Relaxed structures from a DFT study of the reaction O-H* + NbF5 → O-NbF4* + HF (first ligand exchange) on hydroxylated α-Al2O3(0001), with 15.3 bridging OH per nm²

They can include metastable forms, forms that only their symmetry keeps from distorting, and reference structures, such as a clean host or a free molecule. Many lattices were held, and may come from another functional. Learned potentials proposed many of the starting structures, and made any amorphous part.

A slab (49 Al, 4 F, 20 H, 1 Nb and 84 O atoms), relaxed in r2SCAN+rVV10 with the first 35 atoms held:
158
Lattice="12.5758 0 0 -6.2879 10.891 0 0 0 22.5" pbc="T T F"
Al 0.001 0 6
Al 8.085 1.556 6
Al 3.594 3.112 6
Al -0.897 4.668 6
Al 7.187 6.224 6
Al 2.696 7.78 6
Al -1.796 9.335 6
O 11.002 0.59 6.137
O 1.299 1.069 6.137
O 3.871 1.453 6.137
O 6.511 2.146 6.137
O 9.383 2.625 6.137
O -0.621 3.009 6.137
O 2.019 3.702 6.137
O 4.892 4.181 6.137
O 7.464 4.565 6.137
O -2.472 5.258 6.137
O 0.401 5.737 6.137
O 2.972 6.121 6.137
O 5.612 6.814 6.137
O -4.091 7.293 6.137
O -1.519 7.677 6.137
O 1.121 8.369 6.137
O 3.994 8.848 6.137
O 6.565 9.233 6.137
O -3.37 9.925 6.137
O -0.498 10.404 6.137
O 2.074 10.789 6.137
Al 5.391 1.038 7.002
Al 0.899 2.594 7.002
Al 8.984 4.149 7.002
Al 4.492 5.705 7.002
Al 0.001 7.261 7.002
Al -4.491 8.817 7.002
Al 3.594 10.373 7.002
Al 2.695 0.516 7.279
Al 10.778 2.073 7.28
Al 6.292 3.629 7.278
Al 1.797 5.19 7.273
Al -2.695 6.744 7.278
Al 5.392 8.298 7.278
Al 0.899 9.856 7.28
O 4.274 0.071 8.286
O 6.786 0.56 8.28
O 9.598 0.932 8.279
O -0.216 1.621 8.283
O 2.295 2.113 8.277
O 5.107 2.488 8.279
O 7.871 3.175 8.281
O 10.385 3.665 8.279
O 0.613 4.042 8.277
O 3.38 4.733 8.273
O 5.893 5.224 8.275
O 8.704 5.595 8.277
O -1.115 6.293 8.273
O 1.399 6.786 8.272
O 4.214 7.156 8.269
O 6.975 7.844 8.276
O -3.094 8.341 8.275
O -0.285 8.716 8.278
O 2.478 9.405 8.278
O 4.991 9.893 8.276
O -4.776 10.269 8.278
Al 3.597 3.11 9.133
Al -0.903 4.67 9.142
Al 2.702 7.789 9.148
Al 8.087 1.553 9.16
Al 7.197 6.221 9.153
Al -1.801 9.337 9.159
Al 6.285 10.884 9.155
Al 5.388 1.035 9.617
Al 0.89 2.579 9.597
Al 8.984 4.143 9.615
Al 4.513 5.711 9.589
Al -0.011 7.282 9.598
Al -4.494 8.813 9.611
Al 3.588 10.373 9.618
O 2.204 3.6 10.442
O 0.211 5.635 10.433
O 2.983 6.354 10.415
O 5.809 6.698 10.45
O 8.356 0.124 10.464
O 11.186 0.477 10.47
O 1.105 0.961 10.472
O 3.853 1.684 10.471
O 6.69 2.037 10.471
O 9.205 2.519 10.477
O -0.597 3.229 10.493
O 4.701 4.079 10.463
O 7.463 4.784 10.46
O -2.274 5.136 10.457
O 8.306 7.18 10.459
O -1.528 7.907 10.452
O 1.305 8.25 10.465
O 3.802 8.736 10.46
O 6.558 9.447 10.461
O -3.191 9.815 10.468
O -0.69 10.298 10.474
Al 1.815 5.232 11.232
Al 2.68 0.512 11.39
Al 10.789 2.07 11.422
Al 6.294 3.628 11.402
Al -2.687 6.738 11.381
Al 5.384 8.273 11.397
Al 0.899 9.853 11.4
Al 8.064 1.575 11.735
Al 3.585 3.134 11.69
Al -0.894 4.691 11.714
Al 7.177 6.236 11.72
Al 2.665 7.792 11.737
Al -1.822 9.366 11.739
Al 6.242 10.86 11.722
O 4.214 7.299 12.521
O 4.036 0.012 12.617
O 6.925 0.445 12.598
O 9.603 1.114 12.577
O 2.35 2.096 12.586
O 5.085 2.67 12.578
O 7.652 3.098 12.626
O -1.972 3.562 12.626
O 0.735 4.323 12.604
O 3.177 4.701 12.576
O 6.021 5.119 12.581
H 3.953 5.302 12.596
O 8.72 5.754 12.553
O -1.298 6.22 12.575
O 1.586 6.585 12.599
H -0.597 6.894 12.605
O 6.766 7.751 12.617
O -2.943 8.22 12.604
O -0.276 8.866 12.559
O 2.253 9.307 12.62
O 5.111 9.741 12.59
O -4.772 10.454 12.561
H 4.791 0.624 12.669
O -0.455 1.459 12.668
H 1.109 3.423 12.681
H 8.389 3.732 12.662
H 7.521 8.363 12.65
H 3.021 9.902 12.677
H 0.389 1.909 12.782
H 7.245 0.172 13.462
H 9.773 1.328 13.496
H 2.606 1.975 13.509
H 5.226 2.906 13.497
H -1.641 3.376 13.511
H 6.301 4.898 13.473
H 8.903 5.96 13.471
H 4.35 7.296 13.472
H -2.589 7.95 13.456
H -0.031 8.94 13.484
H 5.41 9.464 13.46
H -4.573 10.598 13.487
Nb 1.72 5.553 14.218
F 2.152 3.774 14.838
F 3.474 5.964 14.863
F 0.036 5.125 14.973
F 1.357 7.165 15.148

A slab (49 Al, 4 F, 20 H, 1 Nb and 84 O atoms), relaxed in r2SCAN+rVV10 with the first 35 atoms held:
158
Lattice="12.5758 0 0 -6.2879 10.891 0 0 0 22.5" pbc="T T F"
Al 0.001 0 6
Al 8.085 1.556 6
Al 3.594 3.112 6
Al -0.897 4.668 6
Al 7.187 6.224 6
Al 2.696 7.78 6
Al -1.796 9.335 6
O 11.002 0.59 6.137
O 1.299 1.069 6.137
O 3.871 1.453 6.137
O 6.511 2.146 6.137
O 9.383 2.625 6.137
O -0.621 3.009 6.137
O 2.019 3.702 6.137
O 4.892 4.181 6.137
O 7.464 4.565 6.137
O -2.472 5.258 6.137
O 0.401 5.737 6.137
O 2.972 6.121 6.137
O 5.612 6.814 6.137
O -4.091 7.293 6.137
O -1.519 7.677 6.137
O 1.121 8.369 6.137
O 3.994 8.848 6.137
O 6.565 9.233 6.137
O -3.37 9.925 6.137
O -0.498 10.404 6.137
O 2.074 10.789 6.137
Al 5.391 1.038 7.002
Al 0.899 2.594 7.002
Al 8.984 4.149 7.002
Al 4.492 5.705 7.002
Al 0.001 7.261 7.002
Al -4.491 8.817 7.002
Al 3.594 10.373 7.002
Al 2.695 0.517 7.276
Al 10.779 2.074 7.28
Al 6.292 3.632 7.278
Al 1.796 5.189 7.276
Al -2.694 6.742 7.28
Al 5.391 8.298 7.279
Al 0.9 9.855 7.279
O 4.274 0.069 8.283
O 6.786 0.561 8.278
O 9.598 0.931 8.275
O -0.214 1.623 8.278
O 2.297 2.116 8.273
O 5.105 2.488 8.278
O 7.869 3.178 8.279
O 10.383 3.668 8.276
O 0.616 4.043 8.281
O 3.378 4.737 8.273
O 5.891 5.227 8.278
O 8.702 5.598 8.278
O -1.112 6.291 8.279
O 1.399 6.781 8.276
O 4.211 7.155 8.276
O 6.973 7.844 8.281
O -3.094 8.339 8.275
O -0.284 8.713 8.274
O 2.481 9.403 8.276
O 4.992 9.89 8.273
O -4.776 10.268 8.278
Al 3.592 3.118 9.122
Al 6.283 10.888 9.145
Al 8.088 1.557 9.154
Al -0.904 4.667 9.157
Al 7.194 6.219 9.159
Al 2.696 7.782 9.15
Al -1.794 9.331 9.151
Al 5.395 1.038 9.607
Al 0.893 2.599 9.601
Al 8.986 4.151 9.614
Al 4.503 5.716 9.604
Al -0.004 7.268 9.608
Al -4.498 8.804 9.606
Al 3.587 10.369 9.611
O 2.978 6.342 10.448
O 1.309 8.266 10.448
O 8.356 0.124 10.459
O 11.186 0.472 10.452
O 1.116 0.977 10.46
O 3.852 1.678 10.462
O 6.691 2.04 10.467
O 9.199 2.519 10.464
O -0.614 3.227 10.472
O 2.216 3.594 10.461
O 4.713 4.081 10.458
O 7.466 4.79 10.463
O -2.275 5.137 10.465
O 0.213 5.62 10.453
O 5.805 6.702 10.468
O 8.307 7.18 10.465
O -1.52 7.906 10.459
O 3.81 8.737 10.465
O 6.569 9.457 10.467
O -3.194 9.806 10.459
O -0.694 10.301 10.463
Al 2.681 0.492 11.332
Al 1.79 5.217 11.328
Al 10.771 2.069 11.396
Al 6.312 3.638 11.411
Al -2.675 6.733 11.393
Al 5.391 8.283 11.405
Al 0.896 9.855 11.392
Al 8.062 1.576 11.725
Al 3.629 3.134 11.655
Al -0.886 4.669 11.742
Al 7.179 6.243 11.733
Al 2.673 7.806 11.723
Al -1.825 9.365 11.728
Al 6.252 10.889 11.711
O 1.52 6.671 12.524
O 4.042 0.041 12.587
O 6.919 0.453 12.589
H 4.822 0.627 12.607
O 9.599 1.097 12.565
O -0.456 1.51 12.598
H 0.297 2.111 12.581
O 5.117 2.678 12.563
O 7.677 3.101 12.621
O -2.006 3.553 12.621
O 0.709 4.196 12.609
O 3.12 4.622 12.623
O 6.04 5.117 12.606
O 8.725 5.765 12.56
O -1.297 6.202 12.606
H -0.541 6.815 12.641
O 4.204 7.301 12.569
O 6.769 7.764 12.626
O -2.946 8.229 12.599
O -0.288 8.901 12.565
O 2.261 9.321 12.62
O 5.136 9.762 12.601
O -4.765 10.525 12.578
O 2.479 2.148 12.725
H 8.433 3.713 12.65
H 7.529 8.369 12.67
H 3.007 9.945 12.663
H 3.825 5.268 12.832
H 2.984 1.656 13.394
H 7.245 0.202 13.457
H 9.778 1.344 13.474
H 5.153 2.921 13.493
H -1.669 3.348 13.501
H 6.377 4.846 13.464
H 8.919 5.943 13.481
H 1.68 6.468 13.457
H 4.344 7.53 13.49
H -2.601 7.967 13.457
H -0.096 9.086 13.485
H 5.489 9.514 13.46
H -4.673 10.85 13.479
Nb 1.669 3.743 14.196
F 1.291 2.017 14.92
F 3.435 3.358 14.892
F 2.054 5.488 14.898
F 0.041 4.075 15.112

A slab (49 Al, 4 F, 20 H, 1 Nb and 84 O atoms), relaxed in r2SCAN+rVV10 with the first 35 atoms held:
158
Lattice="12.5758 0 0 -6.2879 10.891 0 0 0 22.5" pbc="T T F"
Al 0.001 0 6
Al 8.085 1.556 6
Al 3.594 3.112 6
Al -0.897 4.668 6
Al 7.187 6.224 6
Al 2.696 7.78 6
Al -1.796 9.335 6
O 11.002 0.59 6.137
O 1.299 1.069 6.137
O 3.871 1.453 6.137
O 6.511 2.146 6.137
O 9.383 2.625 6.137
O -0.621 3.009 6.137
O 2.019 3.702 6.137
O 4.892 4.181 6.137
O 7.464 4.565 6.137
O -2.472 5.258 6.137
O 0.401 5.737 6.137
O 2.972 6.121 6.137
O 5.612 6.814 6.137
O -4.091 7.293 6.137
O -1.519 7.677 6.137
O 1.121 8.369 6.137
O 3.994 8.848 6.137
O 6.565 9.233 6.137
O -3.37 9.925 6.137
O -0.498 10.404 6.137
O 2.074 10.789 6.137
Al 5.391 1.038 7.002
Al 0.899 2.594 7.002
Al 8.984 4.149 7.002
Al 4.492 5.705 7.002
Al 0.001 7.261 7.002
Al -4.491 8.817 7.002
Al 3.594 10.373 7.002
Al 2.695 0.52 7.279
Al 10.781 2.075 7.28
Al 6.289 3.631 7.279
Al 1.797 5.184 7.278
Al -2.695 6.741 7.28
Al 5.394 8.299 7.278
Al 0.898 9.857 7.274
O 4.278 0.067 8.277
O 6.79 0.558 8.279
O 9.599 0.931 8.278
O -0.214 1.623 8.281
O 2.297 2.115 8.275
O 5.107 2.487 8.276
O 7.871 3.177 8.279
O 10.383 3.668 8.276
O 0.615 4.046 8.279
O 3.376 4.735 8.282
O 5.888 5.227 8.274
O 8.7 5.598 8.275
O -1.111 6.292 8.283
O 1.397 6.786 8.274
O 4.205 7.153 8.276
O 6.971 7.845 8.277
O -3.091 8.335 8.276
O -0.283 8.712 8.277
O 2.477 9.406 8.271
O 4.992 9.895 8.276
O -4.773 10.265 8.276
Al 2.693 7.788 9.116
Al -1.798 9.335 9.141
Al 0.007 -0.001 9.157
Al 8.088 1.558 9.155
Al 3.595 3.107 9.153
Al -0.899 4.665 9.154
Al 7.188 6.22 9.153
Al 5.388 1.045 9.608
Al 0.896 2.588 9.61
Al 8.981 4.146 9.611
Al 4.492 5.7 9.607
Al -0.004 7.263 9.607
Al -4.496 8.815 9.609
Al 3.604 10.381 9.605
O 3.809 8.739 10.443
O 8.373 0.115 10.463
O 11.194 0.48 10.466
O 1.116 0.958 10.461
O 3.869 1.677 10.46
O 6.702 2.029 10.465
O 9.203 2.514 10.466
O -0.611 3.238 10.472
O 2.2 3.585 10.462
O 4.705 4.072 10.458
O 7.459 4.786 10.456
O -2.284 5.14 10.454
O 0.223 5.646 10.475
O 2.94 6.339 10.456
O 5.796 6.701 10.455
O 8.299 7.184 10.459
O -1.512 7.9 10.473
O 1.299 8.276 10.466
O 6.562 9.456 10.46
O -3.183 9.809 10.456
O -0.684 10.294 10.46
Al 2.699 0.519 11.391
Al 10.791 2.069 11.404
Al 6.291 3.626 11.394
Al 1.791 5.163 11.383
Al -2.71 6.729 11.389
Al 5.408 8.295 11.401
Al 0.899 9.885 11.351
Al 2.725 7.771 11.634
Al 12.557 0.012 11.731
Al 8.079 1.583 11.734
Al 3.572 3.146 11.726
Al -0.92 4.681 11.725
Al 7.157 6.238 11.723
Al -1.827 9.337 11.696
O 4.229 7.315 12.521
O 6.965 0.433 12.588
H 4.813 0.625 12.622
O 9.613 1.088 12.572
O -0.412 1.537 12.626
O 2.442 2.006 12.592
O 5.107 2.655 12.566
O 7.659 3.098 12.623
O -2.038 3.546 12.604
O 0.63 4.309 12.598
O 3.146 4.685 12.586
O 6.027 5.108 12.591
O 8.693 5.759 12.559
O -1.373 6.184 12.604
O 6.771 7.764 12.614
O -2.921 8.218 12.613
O 2.26 9.244 12.633
O 5.122 9.776 12.593
O -4.758 10.431 12.556
O -2.201 10.866 12.607
H 0.354 2.136 12.668
H 8.401 3.726 12.661
H 3.879 5.32 12.665
H -0.654 6.818 12.685
O 1.551 6.845 12.732
H 7.527 8.375 12.653
O -0.253 8.95 12.669
H 2.997 9.86 12.822
H -0.388 9.567 13.407
H 7.232 0.182 13.483
H 9.77 1.322 13.488
H 2.769 1.761 13.462
H 5.282 2.887 13.479
H -1.676 3.296 13.459
H 0.831 4.614 13.489
H 6.369 4.861 13.454
H 8.881 5.997 13.468
H 4.291 7.519 13.46
H -2.536 7.959 13.458
H 5.414 9.506 13.469
H -4.581 10.621 13.478
Nb 1.321 7.894 14.267
F -0.462 7.615 14.871
F 3.098 8.258 14.894
F 0.964 9.721 14.883
F 1.587 6.391 15.373

A slab (49 Al, 4 F, 20 H, 1 Nb and 84 O atoms), relaxed in r2SCAN+rVV10 with the first 35 atoms held:
158
Lattice="12.5758 0 0 -6.2879 10.891 0 0 0 22.5" pbc="T T F"
Al 0.001 0 6
Al 8.085 1.556 6
Al 3.594 3.112 6
Al -0.897 4.668 6
Al 7.187 6.224 6
Al 2.696 7.78 6
Al -1.796 9.335 6
O 11.002 0.59 6.137
O 1.299 1.069 6.137
O 3.871 1.453 6.137
O 6.511 2.146 6.137
O 9.383 2.625 6.137
O -0.621 3.009 6.137
O 2.019 3.702 6.137
O 4.892 4.181 6.137
O 7.464 4.565 6.137
O -2.472 5.258 6.137
O 0.401 5.737 6.137
O 2.972 6.121 6.137
O 5.612 6.814 6.137
O -4.091 7.293 6.137
O -1.519 7.677 6.137
O 1.121 8.369 6.137
O 3.994 8.848 6.137
O 6.565 9.233 6.137
O -3.37 9.925 6.137
O -0.498 10.404 6.137
O 2.074 10.788 6.137
Al 5.39 1.038 7.002
Al 0.899 2.594 7.002
Al 8.984 4.149 7.002
Al 4.492 5.705 7.002
Al 0.001 7.261 7.002
Al -4.49 8.817 7.002
Al 3.594 10.373 7.002
Al 2.694 0.518 7.28
Al 10.779 2.074 7.281
Al 6.291 3.63 7.28
Al 1.796 5.187 7.274
Al -2.696 6.742 7.279
Al 5.393 8.299 7.279
Al 0.899 9.857 7.279
O 4.279 0.068 8.284
O 6.787 0.558 8.282
O 9.599 0.932 8.279
O -0.214 1.623 8.282
O 2.296 2.114 8.272
O 5.109 2.488 8.279
O 7.869 3.175 8.282
O 10.38 3.666 8.277
O 0.612 4.047 8.278
O 3.379 4.733 8.275
O 5.888 5.225 8.277
O 8.7 5.596 8.278
O -1.118 6.294 8.274
O 1.397 6.786 8.274
O 4.21 7.155 8.27
O 6.972 7.845 8.276
O -3.093 8.338 8.276
O -0.286 8.714 8.281
O 2.479 9.404 8.279
O 4.993 9.896 8.277
O -4.773 10.266 8.275
Al 3.596 3.106 9.137
Al -0.909 4.667 9.149
Al 2.7 7.785 9.136
Al 8.089 1.555 9.158
Al 7.191 6.222 9.154
Al -1.805 9.337 9.155
Al -6.282 10.887 9.157
Al 5.39 1.033 9.617
Al 0.889 2.58 9.605
Al 8.975 4.145 9.619
Al 4.506 5.706 9.597
Al -0.015 7.282 9.593
Al -4.492 8.816 9.61
Al 3.603 10.38 9.612
O 2.202 3.599 10.437
O 0.194 5.652 10.437
O 2.974 6.348 10.43
O 8.367 0.124 10.461
O 11.192 0.483 10.469
O 1.119 0.957 10.459
O 3.863 1.677 10.461
O 6.691 2.03 10.476
O 9.202 2.52 10.477
O -0.605 3.242 10.478
O 4.689 4.079 10.475
O 7.448 4.782 10.461
O -2.283 5.136 10.464
O 5.799 6.703 10.456
O 8.293 7.178 10.454
O -1.525 7.897 10.469
O 1.31 8.252 10.47
O 3.821 8.737 10.452
O 6.569 9.456 10.461
O -3.18 9.812 10.462
O -0.675 10.286 10.476
Al 1.775 5.208 11.235
Al 2.699 0.509 11.41
Al 10.794 2.077 11.42
Al 6.281 3.625 11.411
Al -2.721 6.723 11.381
Al 5.413 8.296 11.403
Al 0.921 9.854 11.38
Al 12.559 0.012 11.726
Al 8.068 1.577 11.731
Al 3.563 3.122 11.697
Al -0.897 4.688 11.733
Al 7.148 6.234 11.725
Al 2.739 7.808 11.703
Al -1.81 9.339 11.721
O 8.679 5.742 12.547
O 4.242 7.3 12.534
O 6.938 0.421 12.602
O 9.605 1.108 12.581
O -0.412 1.526 12.628
O 2.413 2.025 12.562
O 5.078 2.678 12.58
O 7.646 3.091 12.631
O -1.983 3.552 12.635
O 0.696 4.378 12.599
O 3.113 4.705 12.588
O 6.005 5.113 12.596
O -1.408 6.174 12.622
O 1.616 6.664 12.611
O 6.774 7.763 12.616
O -2.963 8.221 12.578
H 7.533 8.371 12.64
O -0.258 8.806 12.603
O 2.278 9.308 12.602
O 5.132 9.773 12.589
O -4.763 10.439 12.572
O -2.211 10.857 12.623
H 4.812 0.601 12.673
H 0.359 2.113 12.686
H 8.386 3.723 12.665
H 3.871 5.324 12.68
H 0.823 7.219 12.722
H 3.027 9.928 12.668
H -0.846 6.899 12.904
H 7.309 0.172 13.454
H 9.773 1.367 13.489
H 2.623 1.931 13.498
H 5.198 2.895 13.506
H -1.597 3.338 13.493
H 6.323 4.873 13.471
H 8.908 5.9 13.463
H 4.312 7.362 13.49
H -2.74 8.006 13.486
H -0.127 9.147 13.493
H 5.442 9.502 13.457
H -4.603 10.687 13.484
Nb 1.55 4.985 14.208
F 2.6 3.528 14.882
F 3.016 6.036 14.865
F 0.482 6.408 14.887
F 0.21 3.994 15.127

A slab (49 Al, 4 F, 20 H, 1 Nb and 84 O atoms), relaxed in r2SCAN+rVV10 with the first 35 atoms held:
158
Lattice="12.5758 0 0 -6.2879 10.891 0 0 0 22.5" pbc="T T F"
Al 0.001 0 6
Al 8.085 1.556 6
Al 3.594 3.112 6
Al -0.897 4.668 6
Al 7.187 6.224 6
Al 2.696 7.78 6
Al -1.796 9.335 6
O 11.002 0.59 6.137
O 1.299 1.069 6.137
O 3.871 1.453 6.137
O 6.511 2.146 6.137
O 9.383 2.625 6.137
O -0.621 3.009 6.137
O 2.019 3.702 6.137
O 4.892 4.181 6.137
O 7.464 4.565 6.137
O -2.472 5.258 6.137
O 0.401 5.737 6.137
O 2.972 6.121 6.137
O 5.612 6.814 6.137
O -4.091 7.293 6.137
O -1.519 7.677 6.137
O 1.121 8.369 6.137
O 3.994 8.848 6.137
O 6.565 9.233 6.137
O -3.37 9.925 6.137
O -0.498 10.404 6.137
O 2.074 10.789 6.137
Al 5.391 1.038 7.002
Al 0.899 2.594 7.002
Al 8.984 4.149 7.002
Al 4.492 5.705 7.002
Al 0.001 7.261 7.002
Al -4.49 8.817 7.002
Al 3.594 10.373 7.002
Al 2.695 0.517 7.279
Al 10.779 2.073 7.28
Al 6.291 3.63 7.281
Al 1.796 5.187 7.273
Al -2.696 6.744 7.278
Al 5.392 8.298 7.28
Al 0.898 9.857 7.279
O 4.276 0.07 8.281
O 6.788 0.562 8.28
O 9.6 0.933 8.279
O -0.215 1.619 8.281
O 2.296 2.112 8.272
O 5.11 2.49 8.279
O 7.871 3.178 8.284
O 10.381 3.669 8.278
O 0.613 4.042 8.273
O 3.379 4.733 8.276
O 5.891 5.225 8.28
O 8.702 5.597 8.281
O -1.12 6.293 8.271
O 1.397 6.786 8.272
O 4.21 7.155 8.273
O 6.973 7.843 8.28
O -3.094 8.338 8.276
O -0.287 8.714 8.279
O 2.478 9.405 8.279
O 4.991 9.892 8.278
O -4.774 10.264 8.277
Al 3.597 3.105 9.137
Al -0.905 4.669 9.137
Al 2.697 7.785 9.142
Al 8.089 1.556 9.159
Al 7.193 6.222 9.155
Al -1.805 9.34 9.155
Al 6.291 10.882 9.156
Al 5.392 1.038 9.616
Al 0.891 2.572 9.6
Al 8.98 4.148 9.62
Al 4.503 5.707 9.599
Al -0.018 7.283 9.594
Al -4.491 8.814 9.615
Al 3.596 10.375 9.614
O 2.202 3.593 10.435
O 0.195 5.634 10.415
O 2.97 6.346 10.432
O 8.365 0.128 10.462
O 11.19 0.474 10.468
O 1.117 0.951 10.46
O 3.864 1.68 10.461
O 6.693 2.039 10.475
O 9.206 2.524 10.478
O -0.61 3.228 10.468
O 4.689 4.083 10.478
O 7.458 4.787 10.469
O -2.281 5.14 10.477
O 5.799 6.701 10.46
O 8.304 7.18 10.469
O -1.528 7.9 10.463
O 1.305 8.254 10.464
O 3.809 8.733 10.46
O 6.564 9.447 10.465
O -3.181 9.811 10.465
O -0.678 10.295 10.464
Al 1.773 5.204 11.224
Al 2.7 0.507 11.407
Al 10.793 2.063 11.416
Al 6.284 3.631 11.414
Al -2.693 6.736 11.407
Al 5.391 8.285 11.406
Al 0.912 9.865 11.391
Al 8.07 1.585 11.732
Al 3.566 3.122 11.697
Al -0.895 4.653 11.706
Al 7.161 6.24 11.72
Al 2.691 7.802 11.718
Al -1.795 9.345 11.723
Al 6.269 10.889 11.723
O -1.272 6.204 12.544
O 4.205 7.289 12.544
O 6.938 0.45 12.601
O 9.608 1.109 12.579
O -0.41 1.515 12.625
O 2.415 2.023 12.566
O 5.08 2.687 12.582
O 7.653 3.101 12.634
O -1.97 3.54 12.649
O 0.695 4.33 12.581
O 3.108 4.706 12.593
O 6.017 5.122 12.598
O 8.695 5.766 12.586
O 1.548 6.635 12.584
H 0.653 7.033 12.609
O 6.763 7.758 12.623
O -2.939 8.222 12.599
H 7.504 8.389 12.644
O -0.245 8.869 12.566
O 2.274 9.315 12.611
O 5.126 9.764 12.592
O -4.765 10.431 12.574
O -2.218 10.865 12.621
H 4.812 0.6 12.673
H 0.366 2.097 12.679
H 8.392 3.732 12.679
H 3.854 5.342 12.68
H 3.036 9.92 12.664
H 7.294 0.185 13.454
H 9.773 1.366 13.488
H 2.651 1.909 13.493
H 5.2 2.897 13.51
H -1.546 3.284 13.479
H 6.331 4.874 13.471
H 8.783 6.032 13.502
H -1.22 6.266 13.502
H 4.279 7.385 13.498
H -2.682 8.077 13.511
H -0.086 9.106 13.482
H 5.438 9.499 13.462
H -4.61 10.694 13.483
Nb 1.531 4.942 14.185
F 0.303 6.285 14.82
F 2.649 3.551 14.884
F 2.886 6.101 14.878
F 0.237 3.878 15.101

A slab (49 Al, 4 F, 20 H, 1 Nb and 84 O atoms), relaxed in r2SCAN+rVV10 with the first 35 atoms held:
158
Lattice="12.5758 0 0 -6.2879 10.891 0 0 0 22.5" pbc="T T F"
Al 0.001 0 6
Al 8.085 1.556 6
Al 3.594 3.112 6
Al -0.897 4.668 6
Al 7.187 6.224 6
Al 2.696 7.78 6
Al -1.796 9.335 6
O 11.002 0.59 6.137
O 1.299 1.069 6.137
O 3.871 1.453 6.137
O 6.511 2.146 6.137
O 9.383 2.625 6.137
O -0.621 3.009 6.137
O 2.019 3.702 6.137
O 4.892 4.181 6.137
O 7.464 4.565 6.137
O -2.472 5.258 6.137
O 0.401 5.737 6.137
O 2.972 6.121 6.137
O 5.612 6.814 6.137
O -4.091 7.293 6.137
O -1.519 7.677 6.137
O 1.121 8.369 6.137
O 3.994 8.848 6.137
O 6.565 9.233 6.137
O -3.37 9.925 6.137
O -0.498 10.404 6.137
O 2.074 10.789 6.137
Al 5.391 1.038 7.002
Al 0.899 2.594 7.002
Al 8.984 4.149 7.002
Al 4.492 5.705 7.002
Al 0.001 7.261 7.002
Al -4.49 8.817 7.002
Al 3.594 10.373 7.002
Al 2.695 0.517 7.277
Al 10.779 2.074 7.28
Al 6.292 3.632 7.279
Al 1.796 5.189 7.276
Al -2.694 6.742 7.28
Al 5.391 8.298 7.279
Al 0.9 9.855 7.279
O 4.274 0.069 8.283
O 6.786 0.561 8.278
O 9.597 0.931 8.275
O -0.214 1.623 8.278
O 2.297 2.116 8.273
O 5.105 2.488 8.278
O 7.869 3.178 8.279
O 10.383 3.668 8.277
O 0.616 4.043 8.281
O 3.378 4.737 8.274
O 5.891 5.228 8.278
O 8.703 5.598 8.278
O -1.112 6.291 8.28
O 1.399 6.781 8.276
O 4.21 7.155 8.277
O 6.973 7.844 8.282
O -3.094 8.339 8.275
O -0.284 8.713 8.274
O 2.481 9.403 8.276
O 4.992 9.891 8.274
O -4.776 10.268 8.278
Al 3.592 3.118 9.123
Al 6.283 10.888 9.146
Al 8.088 1.557 9.154
Al -0.904 4.667 9.158
Al 7.194 6.219 9.159
Al 2.696 7.782 9.15
Al -1.794 9.331 9.152
Al 5.394 1.038 9.607
Al 0.893 2.599 9.601
Al 8.986 4.151 9.614
Al 4.503 5.716 9.604
Al -0.004 7.268 9.608
Al -4.498 8.804 9.607
Al 3.587 10.37 9.611
O 2.979 6.342 10.448
O 1.308 8.266 10.448
O 8.356 0.124 10.459
O 11.186 0.472 10.452
O 1.116 0.977 10.461
O 3.852 1.678 10.461
O 6.691 2.04 10.466
O 9.199 2.519 10.464
O -0.614 3.228 10.473
O 2.215 3.595 10.462
O 4.713 4.081 10.458
O 7.466 4.79 10.463
O -2.275 5.137 10.465
O 0.213 5.62 10.454
O 5.805 6.702 10.468
O 8.307 7.18 10.465
O -1.52 7.905 10.459
O 3.81 8.737 10.465
O 6.568 9.457 10.467
O -3.194 9.806 10.46
O -0.694 10.301 10.464
Al 2.681 0.493 11.334
Al 1.79 5.217 11.329
Al 10.771 2.069 11.396
Al 6.312 3.638 11.411
Al -2.675 6.733 11.394
Al 5.391 8.283 11.405
Al 0.896 9.855 11.392
Al 8.061 1.576 11.725
Al 3.629 3.133 11.655
Al -0.886 4.669 11.743
Al 7.179 6.243 11.733
Al 2.673 7.806 11.723
Al -1.826 9.365 11.729
Al 6.251 10.889 11.711
O 1.521 6.672 12.524
O 4.042 0.041 12.588
O 6.92 0.452 12.589
H 4.823 0.627 12.608
O 9.598 1.097 12.565
O -0.456 1.51 12.599
H 0.297 2.11 12.584
O 5.117 2.678 12.563
O 7.677 3.101 12.621
O -2.007 3.553 12.621
H 8.433 3.713 12.65
O 0.708 4.197 12.613
O 3.121 4.621 12.624
O 6.039 5.117 12.606
O 8.724 5.765 12.56
O -1.297 6.202 12.606
H -0.542 6.815 12.643
O 4.204 7.301 12.569
O 6.769 7.764 12.626
O -2.946 8.229 12.599
O -0.288 8.9 12.565
O 2.261 9.321 12.62
O 5.136 9.762 12.601
O -4.765 10.525 12.579
O 2.479 2.147 12.725
H 7.529 8.369 12.67
H 3.007 9.945 12.662
H 3.826 5.268 12.831
H 2.984 1.656 13.394
H 7.246 0.202 13.457
H 9.777 1.343 13.474
H 5.154 2.92 13.493
H -1.671 3.346 13.501
H 6.377 4.846 13.464
H 8.919 5.943 13.481
H 1.683 6.469 13.457
H 4.344 7.53 13.49
H -2.601 7.967 13.458
H -0.097 9.089 13.485
H 5.489 9.514 13.46
H -4.674 10.85 13.479
Nb 1.671 3.747 14.198
F 1.286 2.021 14.918
F 3.438 3.355 14.893
F 2.068 5.492 14.897
F 0.053 4.085 15.127
